When the reaction Ru(EtCp)2* → Ru(cyclo[C(CHCH3)CHCHCHCH])(EtCp)* + H* on Ru(0001) precovered with 5.0 H per nm² (1.59 nm² cell) is calculated with harmonic transition-state theory on rev-vdW-DF2 (remark: this method missed its lab check on clean surfaces' barriers; the search may have missed a lower arrangement of the layer; may be too fast, as any rise to the separated fragments isn't counted), the log10 of the forward rate coefficient in s⁻¹ at 200 °C is 8.9, the log10 of the forward rate coefficient in s⁻¹ at 300 °C is 9.6 and the log10 of the forward rate coefficient in s⁻¹ at 400 °C is 10.2.
When AlHI(ads) → AlH(ads) + I(ads) on Al-terminated γ-TiAl(110) is calculated with harmonic transition-state theory on RPBE//rev-vdW-DF2, the log10 of the forward rate coefficient in s⁻¹ at 200 °C is 10.7, the log10 of the forward rate coefficient in s⁻¹ at 300 °C is 11.1, the log10 of the forward rate coefficient in s⁻¹ at 400 °C is 11.3 and the log10 of the reverse rate constant in s⁻¹ at 300 °C, per site at unit coverages is 11.7.
When the reaction (CH3)3CN* → CH3C(CH2)(CH3)N* + H* on Mo/N-terminated β-Mo2N(001) is calculated with harmonic transition-state theory on optB88-vdW//rev-vdW-DF2 (remark: the same calculation in rev-vdW-DF2 missed its lab check on barriers), the log10 of the forward rate coefficient in s⁻¹ at 200 °C is 4.7, the log10 of the forward rate coefficient in s⁻¹ at 300 °C is 6.1, the log10 of the forward rate coefficient in s⁻¹ at 400 °C is 7.1 and the log10 of the reverse rate constant in s⁻¹ at 300 °C, per site at unit coverages is 5.4.
We ran harmonic transition-state theory on rev-vdW-DF2 on the reaction cyclo[CH(SiI)CHCHCHCH]* → (Cp)* + SiI* on Sc/Si-terminated ScSi(010) (axes c < a < b) (remark: this method missed its lab check on barriers; the path may rise further; a lower path, on which other bonds change too, may exist; the barrier may be far too high, as the path may not begin at the reactant's lowest pose; only an estimate, as no saddle converged) and found that its log10 of the forward rate coefficient in s⁻¹ at 200 °C is 4.3, its log10 of the forward rate coefficient in s⁻¹ at 300 °C is 5.6 and its log10 of the forward rate coefficient in s⁻¹ at 400 °C is 6.5.
We ran harmonic transition-state theory on RPBE//rev-vdW-DF2 on the reaction cyclo[CCCHCHCHCH]* + O* → cyclo[CCCCHCHCH]* + OH* on Mo(321) (remark: the barrier may be too low, as DFT didn't follow the whole path) and found that its common logarithm of the rate constant of the forward reaction in s⁻¹ per site, at 200 °C and unit coverages is -6.1, its common logarithm of the rate constant of the forward reaction in s⁻¹ per site, at 300 °C and unit coverages is -2.8, its common logarithm of the rate constant of the forward reaction in s⁻¹ per site, at 400 °C and unit coverages is -0.6 and its log10 of the reverse rate constant in s⁻¹ at 300 °C, per site at unit coverages is 2.2.
We ran harmonic transition-state theory on optB88-vdW//rev-vdW-DF2 on the reaction of adsorbed cyclo[CH(O)CHCHCHCH] with adsorbed O to adsorbed cyclo[CCH(O)CHCHCH] and OH on Rh(211) (remark: the same calculation in rev-vdW-DF2 missed its lab check on barriers) and found that its common logarithm of the rate constant of the forward reaction in s⁻¹ per site, at 200 °C and unit coverages is -1.3, its common logarithm of the rate constant of the forward reaction in s⁻¹ per site, at 300 °C and unit coverages is 1.2, its common logarithm of the rate constant of the forward reaction in s⁻¹ per site, at 400 °C and unit coverages is 2.9 and its log10 of the reverse rate constant in s⁻¹ at 300 °C, per site at unit coverages is 1.1.
We ran harmonic transition-state theory on RPBE//rev-vdW-DF2 on the reaction NiCp(NO)* → Ni(Cp)* + NO* on Al/Ni-terminated NiAl(110) and found that its log10 of the forward rate coefficient in s⁻¹ at 200 °C is 6.5, its log10 of the forward rate coefficient in s⁻¹ at 300 °C is 7.6, its log10 of the forward rate coefficient in s⁻¹ at 400 °C is 8.5, its log10 of the reverse rate constant in s⁻¹ at 300 °C, per site at unit coverages is 8.4 and its log10 of the reactive sticking coefficient at 300 °C is -5.2.
We ran harmonic transition-state theory on r²SCAN+rVV10//rev-vdW-DF2 on scission of surface-bound Al(CH2CHCH2)(CH3)2 into surface-bound Al(CH3)2 and CH2CHCH2 on the Al/Co termination of CoAl(110) (remark: the same calculation in rev-vdW-DF2 missed its lab check on barriers; a bond is so stretched that an adsorbate may be little more than its pieces; only an estimate, as no saddle converged; the slab's lower magnetic state isn't used) and found that its log10 of the forward rate coefficient in s⁻¹ at 200 °C is 12.2, its log10 of the forward rate coefficient in s⁻¹ at 300 °C is 12.4 and its log10 of the forward rate coefficient in s⁻¹ at 400 °C is 12.5.
We ran harmonic transition-state theory on rev-vdW-DF2 on the reaction CH3N(CH2)CH2O* → CH3N(CH2)CH2* + O* on Cu(111) (remark: this method missed its lab check on barriers; no saddle was found on the path) and found that its log10 of the forward rate coefficient in s⁻¹ at 200 °C is 8.0, its log10 of the forward rate coefficient in s⁻¹ at 300 °C is 9.0, its log10 of the forward rate coefficient in s⁻¹ at 400 °C is 9.8 and its log10 of the reverse rate constant in s⁻¹ at 300 °C, per site at unit coverages is 13.1.
We ran harmonic transition-state theory on optB88-vdW//rev-vdW-DF2 on the reaction Al(iPr-amd)I* → AlI* + iPr-amd* on Al-terminated θ-CuAl2(001) (iPr-amd: N,N'-diisopropylacetamidinate) (remark: the same calculation in rev-vdW-DF2 missed its lab check on barriers) and found that its log10 of the forward rate coefficient in s⁻¹ at 200 °C is 7.1, its log10 of the forward rate coefficient in s⁻¹ at 300 °C is 8.3, its log10 of the forward rate coefficient in s⁻¹ at 400 °C is 9.1 and its log10 of the reverse rate constant in s⁻¹ at 300 °C, per site at unit coverages is 8.6.
We ran harmonic transition-state theory on RPBE//rev-vdW-DF2 on the reaction Hhfac* → hfac* + H* on Ir(211) (Hhfac: hexafluoroacetylacetone (enol), hfac: hexafluoroacetylacetonate) and found that its log10 of the forward rate coefficient in s⁻¹ at 200 °C is 3.4, its log10 of the forward rate coefficient in s⁻¹ at 300 °C is 5.1, its log10 of the forward rate coefficient in s⁻¹ at 400 °C is 6.3, its log10 of the reverse rate constant in s⁻¹ at 300 °C, per site at unit coverages is -1.2 and its log10 of the reactive sticking coefficient at 300 °C is -7.6.
We ran harmonic transition-state theory on RPBE//rev-vdW-DF2 on the dissociation of adsorbed CH3O into adsorbed HCHO and H on Co(0001) and found that its log10 of the forward rate coefficient in s⁻¹ at 200 °C is 3.1, its log10 of the forward rate coefficient in s⁻¹ at 300 °C is 4.8, its log10 of the forward rate coefficient in s⁻¹ at 400 °C is 6.0 and its log10 of the reverse rate constant in s⁻¹ at 300 °C, per site at unit coverages is 8.7.
When the reaction Ta(NH2)(HI)I3* → Ta(NH2)I3* + HI* on N-terminated ε-TaN(10-11) is calculated with harmonic transition-state theory on RPBE//rev-vdW-DF2 (remark: further bonds break past the saddle), the log10 of the forward rate coefficient in s⁻¹ at 200 °C is 13.0, the log10 of the forward rate coefficient in s⁻¹ at 300 °C is 13.1, the log10 of the forward rate coefficient in s⁻¹ at 400 °C is 13.1 and the log10 of the reverse rate constant in s⁻¹ at 300 °C, per site at unit coverages is 5.2.
When CH3C(C)CH* → CH3CC* + CH* on Si-terminated Mo3Si(110) is calculated with harmonic transition-state theory on rev-vdW-DF2 (remark: this method missed its lab check on barriers), the log10 of the forward rate coefficient in s⁻¹ at 200 °C is -2.4, the log10 of the forward rate coefficient in s⁻¹ at 300 °C is 0.4, the log10 of the forward rate coefficient in s⁻¹ at 400 °C is 2.4 and the log10 of the reverse rate constant in s⁻¹ at 300 °C, per site at unit coverages is 8.0.
When the reaction Ti(CH3CH(CH3)OH)(CH3CH(CH3)O)2(NH)* → Ti(CH3CH(CH3)O)2(NH)* + CH3CH(CH3)OH* on N/Ti-terminated TiN(100) is calculated with harmonic transition-state theory on optB88-vdW//rev-vdW-DF2 (remark: the same calculation in rev-vdW-DF2 missed its lab check on barriers), the log10 of the forward rate coefficient in s⁻¹ at 200 °C is 7.9, the log10 of the forward rate coefficient in s⁻¹ at 300 °C is 8.8, the log10 of the forward rate coefficient in s⁻¹ at 400 °C is 9.4 and the log10 of the reverse rate constant in s⁻¹ at 300 °C, per site at unit coverages is 11.6.
We ran harmonic transition-state theory on RPBE//rev-vdW-DF2 on H elimination from cyclo[CH2CH2CH2CHCH]* to give cyclo[CH2CH2CHCHCH]* + H* on the Si-terminated (112) face of tetragonal MoSi2 and found that its log10 of the forward rate coefficient in s⁻¹ at 200 °C is 6.5, its log10 of the forward rate coefficient in s⁻¹ at 300 °C is 7.8, its log10 of the forward rate coefficient in s⁻¹ at 400 °C is 8.7 and its log10 of the reactive sticking coefficient at 300 °C is -7.4.